DFT results

formula  space group  method  interband ε2 (0.5 eV)  interband ε2 (0.75 eV)  interband ε2 (1 eV)  interband ε2 (1.25 eV)  interband ε2 (1.5 eV)  interband ε2 (2 eV)
Mg5Pt6Ag  Immm  DFT-r2SCAN  38  20  14  13  16  17